{"compound": "In4AlPSb4", "space_group": "Imm2", "system": "(100) surface, 8.9 Å film", "method": "HISS", "remark": "doubtful: this k-mesh is coarse for a metal", "EA [eV]": 3.72}